A Li_Zn-Mg_Zn pair in IGZO (P2/m) (Ga and Zn ordered in rows, charge +1, spin 1, about Cs symmetry, nucleus: Zn with 4 O at 1.96 to 2.04 Å, 2.04 Å from the atom with the most spin, mean of 2 alike) was studied in PBEsol on HSE06 geometries, where its quadrupole coupling constant of ⁶⁷Zn equals 9.88 MHz and its spin-up minus spin-down electron count in the atom's Voronoi cell equals 0.012 electrons.

Within ωB97M-V/SMD//B3LYP-D4, hydrolysis of the Si–O bond in the SiO2 cluster model Si(OH)2F-OSi(OH)3 by H2O in aqueous solution (model with 2 extra explicit waters, reacting associatively in pure water) (remark: this method missed its lab check) is found to have an IM3 adduct electronic energy (vs. free reactants) of -18.1 kJ/mol, an electronic energy of the fourth transition state (Si–O bond breaking) with respect to the isolated reactants of -15.8 kJ/mol and an electronic energy ΔE of the product complex referenced to the free reactants of -47.7 kJ/mol.

Within DFT-PBEsol, lithium tantalate (R3c) (structure type LiNbO3, equal biaxial tensile strain parallel to (11-20), stress-free along the normal) (remark: past the first instability in r2SCAN) is found to have a true stress averaged over the two in-plane directions at ε_biax = 8% of 13.7 GPa, a true stress averaged over the two in-plane directions at ε_biax = 10% of 14.8 GPa and a true stress averaged over the two in-plane directions at ε_biax = 12% of 15.8 GPa.

Within DFT-r2SCAN, Al on Si's site next to interstitial Li in diamond cubic Si (Fd-3m) (charge 0, C3v symmetry, atom: the defect's Al, with 4 Si and 1 Li as neighbours) is found to have a largest principal self-force constant with all other atoms frozen of 17.0 eV/Å², an on-site force constant along the intermediate principal axis (all other atoms fixed) of 9.06 eV/Å² and a minimum principal value of the onsite force-constant tensor Φii (all other atoms clamped) of 8.90 eV/Å².

The reaction HF(g) → F(surface) + 1/2 H2(g) on W(100) slab, initially bare, with F surface coverage of 20.0 atoms per square nanometre (0.80 nm² surface cell) was studied in r2SCAN+rVV10 (remark: this method missed its lab check; a rebuilt layer, which a real surface needn't reach; r2SCAN+rVV10's magnetism here may be an artefact), where its mean ΔE_rxn from zero up to this coverage equals -1.29 eV.

Within LAK on r2SCAN geometries, an In atom (bonded to 5 O; 3.50 Å from the defect) at interstitial H (charge -1; as H on metal; nearest metals In at 1.9 Å, In at 2.0 Å, In at 2.7 Å, In at 2.9 Å and In at 3.5 Å) in a-InGaZnO (In:Ga:Zn = 4:1:1) (remark: such values missed their lab check, which had only other elements; a learned potential made the glass; usually not the lowest form at this charge) is found to have a quadrupole coupling constant C_Q of ¹¹⁵In of -81 MHz.

Within rev-vdW-DF2, a bilayer of α-In2Se3-type Ga2Te3 (fourfold side down) in AbBcA BaAcB stacking (sites lettered from the bottom, anions in capitals) (remark: not checked against measurements; rough, as the gap is nearly or fully closed; a layer's own planes slip at some shifts, so it may keep its form only by symmetry; sensitive to the choice of valence shells) is found to have a vertical separation between the closest atomic planes of neighboring layers of 3.280 Å.

Within DFT-HSE06, Sn on Mo's site beside an adatom of H in free-standing monolayer 2H-MoS2 is found to have a most positive stable charge state of 1 e and a most negative stable charge state of -1 e.

Within CCSD(T)//ωB97X-D3(BJ), the gas-phase dissociative ionization e⁻ + AsPhCl2 → AsPhCl⁺ + Cl + 2 e⁻ (remark: not checked against measurements) is found to have a thermodynamic threshold energy at 0 K of 10.72 eV.

Within binary-encounter-Bethe (BEB) theory on G0W0 levels//ωB97X-D3(BJ), gaseous CCl3O (name: trichloromethoxy radical) (remark: not checked against measurements) is found to have an electron energy at the ionization cross section maximum of 76 eV.

Within r2SCAN ΔSCF on r2SCAN+rVV10 geometries, a Cl atom (in BCl2; bonded to B; one of 2 alike) of reacted BCl3 (split into CH3BCl2 (with CH3 from the slab, with no bond to the surface) and Cl (on Si)) on amorphous SiO2 surface with OSiMe3 and OH densities of 2.1 and 2.1 nm⁻², respectively (θ = 0.69 nm⁻²) (remark: not checked against measurements; one small patch, and a learned potential made the glass; the surface is metastable, as it has a lower form; other products may be lower) is found to have a Cl 2p3/2 core-level shift (CLS) from the line of Cl bound to B in gas-phase BCl3 of -1.79 eV, an initial-state contribution to the Cl 2p3/2 core-level shift relative to Cl bonded to B in gas-phase BCl3 of -0.81 eV and a final-state relaxation contribution to the Cl 2p3/2 chemical shift from chlorine bonded to boron in the free BCl3 molecule of -0.98 eV.

Within r2SCAN on HSE06 geometries, a Mg_In-Mg_In pair in cubic indium(III) oxide (charge -1, spin 1/2, on the In site with 6 O at a mean 2.18 Å and the In site with 6 O at a mean 2.19 Å, about C1 symmetry, nucleus: O with 1 Mg at 2.10 Å and 3 In at 2.17 to 2.24 Å, 2.62 Å from the atom with the most spin) (remark: this charge is never the stable one) is found to have a ¹⁷O CQ of 1.63 MHz and a spin-up minus spin-down electron count in the atom's Voronoi cell of 0.126 electrons.

Within DFT-r2SCAN, a Ga atom (bonded to 4 O; 3.39 Å from the defect) (the higher in shift of 2 such) at interstitial H (charge -1; as a hydroxyl; nearest metals Ga at 2.4 Å, Ga at 2.6 Å, Ga at 3.0 Å, Ga at 3.4 Å and Ga at 3.4 Å) in amorphous Ga2O3 (remark: not checked against measurements; a learned potential made the glass; metals trap two of the electrons; includes a lasting rearrangement of the glass; without the cell's charged background, about 0.2 eV higher per unit of positive charge; with the core hole its sign may differ) is found to have a Ga 1s BE shift (initial state only) vs. mean Ga BE of the defect-free film of -0.08 eV and an initial-state ΔBE(Ga 1s) vs. the same atom without the defect of 0.02 eV.

Within PBEsol on r2SCAN geometries, amorphous Ni50Zr50 with one Zr atom replaced by In (averaged over the different sites) (remark: not checked against measurements; a learned potential made the glass; only 2 sites gave a value; sites were chosen for an easy hop of the host's atom) is found to have a binding energy to a neighboring Zr vacancy (positive = attractive) of 0.01 eV and a migration energy for exchange with a neighbouring Zr vacancy of 0.25 eV.

RhCl(CO)2* on Cl-precovered Rh(211), 5.6 Cl nm⁻² (surface cell area 1.07 nm²) was studied in optB88-vdW//rev-vdW-DF2 (remark: the same calculation in rev-vdW-DF2 missed its lab check on clean surfaces; the layer rearranges into a higher form than its reference, and a lower one may exist; an adsorbed state may be short-lived; it may split as it lands), where its E_ads − E_ads(clean surface), positive if weaker equals 1.22 eV.

Within rev-vdW-DF2, the reaction SiH2* → SiH* + H* on Ir(100) (remark: this method missed its lab check; no saddle was found on the path) is found to have a top of the proposed energy profile, referenced to the adsorbed reactant of 0.00 eV.

A Cl_O-Nb_Zr pair in monoclinic zirconium dioxide (P2_1/c) (charge 0, spin 1, on the O site with 3 Zr at a mean 2.09 Å, about C1 symmetry, nucleus: O with 1 Nb at 2.11 Å and 3 Zr at 2.14 to 2.26 Å, 2.11 Å from the atom with the most spin) was studied in PBEsol on HSE06 geometries, where its a_iso(¹⁷O) equals 0.99 MHz, its anisotropic ¹⁷O hyperfine coupling constant b (A∥ = a + 2b) equals -2.97 MHz, its ¹⁷O CQ equals -1.03 MHz and its spin-up minus spin-down electron count in the atom's Voronoi cell equals 0.084 electrons.

Within r2SCAN on HSE06 geometries, a Cd_Ga-Mn_Ga pair in gallium(III) nitride (charge 0, spin 3/2, about Cs symmetry, nucleus: Ga with 4 N at 1.93 to 1.96 Å, 3.21 Å from the atom with the most spin, mean of 2 alike) (remark: the isotropic part lacks core polarization; in a test radical the isotropic part was over 25% off the all-electron value) is found to have an A_iso(⁶⁹Ga) of 36.5 MHz and a ⁶⁹Ga anisotropic hyperfine parameter b (A∥ = a + 2b) of 2.13 MHz.

Within rev-vdW-DF2, diffusion of the interstitial O along the coincidence interface of Al3Sc(111) with two sheets of graphene (matched at 3:16 surface cells, rotated by 30°, graphene strained by 1.8% and 1.8%) (remark: the same calculation in r2SCAN missed its lab check; an idealized interface) is found to have an Em along [10-1] of 0.98 eV, an Em along [-12-1] of 0.98 eV, an excess migration barrier over bulk for the easiest direction of 0.48 eV and a migration barrier in the easiest direction minus the bulk's, plus the segregation energy of -0.94 eV.

a Ge dangling bond (backed by two Si and one Ge) near the interface of SiO2 on relaxed Si0.25Ge0.75(001) (0.9 Å into the Si0.25Ge0.75 from interface 1, total charge -1, reaction: Ge-H + H in a bond of the channel → bare Ge + H2) was studied in r2SCAN + transition-state theory with a kT/h prefactor (remark: one path at one site in one model; the bonds that change differ from those named; the same calculation in HSE06 missed its lab check), where its base-10 logarithm of the zero-point-corrected forward rate in s⁻¹ at 125 °C equals 8.6, its base-10 logarithm of the zero-point-corrected forward rate in s⁻¹ at 400 °C equals 10.6, its log10 of the ZPE-corrected reverse rate constant in s⁻¹ at 125 °C equals 2.5 and its log10 of the ZPE-corrected reverse rate constant in s⁻¹ at 400 °C equals 7.0.

Within ωB97M-V/C-PCM//B3LYP-D4, the reaction of HF with Zr(OH)3–OZr(OH)3 (model compound for ZrO2) that cleaves the Zr–O linkage in aqueous solution (microsolvated by 2 additional H2O, etchant at 1 M, associative route (new group binds the metal first), not the lowest identified) (remark: this method missed its lab check; the metal has fewer neighbors than in many solids, so may react far more easily than its film; the metal may hold too few waters; ωB97M-V's barriers on metals are below measured ones; forms with a further bridge, which can be much lower, were left out) is found to have an effective activation Gibbs energy at 25 °C (maximum rise above the lowest preceding minimum, reactants included) of 73.6 kJ/mol.

Within r2SCAN with semicore states, a Zn atom (bonded to 4 O at 1.90 to 2.02 Å) in amorphous gallium zinc oxide with an atomic Ga:Zn ratio of 2:1 (quenched, defect-free, sample ID 4) (remark: such values missed their lab check; a learned potential made the glass) is found to have a ⁶⁷Zn NQCC (C_Q) of 11.6 MHz.

Within r2SCAN on PBEsol geometries, a-Ru35Ti65 (quenched from the melt) (remark: one sample is partly crystalline; a learned potential made the glass) is found to have an approximate fractional Ru character of the projected DOS at εF of 28 % and an approximate fractional Ti character of the projected DOS at εF of 72 %.

Within DFT-r2SCAN, a Ga atom (bonded to 5 O; 2.34 Å from the defect) at interstitial H (charge -1; as a hydroxyl; nearest metals Ga at 2.3 Å, In at 2.7 Å, Zn at 2.7 Å, In at 2.9 Å and In at 3.0 Å) in a-InGaZnO (In:Ga:Zn = 2:1:3) (remark: such values missed their lab check; a learned potential made the glass; the structure isn't a minimum in HSE06; it may ionize in a larger cell; metals trap two of the electrons, and in HSE06 such forms are almost never as stable as charge +1) is found to have a nuclear quadrupole coupling constant C_Q of ⁷¹Ga of -14.6 MHz and a quadrupole asymmetry parameter η of 0.09.